compound  symmetry  functional  remark  result
ordered Ti0.25Zr0.75Co  Pmmm, no. 47  PBEsol  -  calculated band gap 0.00 eV
Co7Pb  I4/mmm  r²SCAN  doubtful  lowest optical phonon at the zone centre (negative if imaginary) 40.61 cm⁻¹
BiS2  C2/m, no. 12  HSE06+D3  -  calculated smallest direct gap 1.909 eV
NbMoAs4  P2/m, no. 10  HSE06  -  calculated band gap 0.00 eV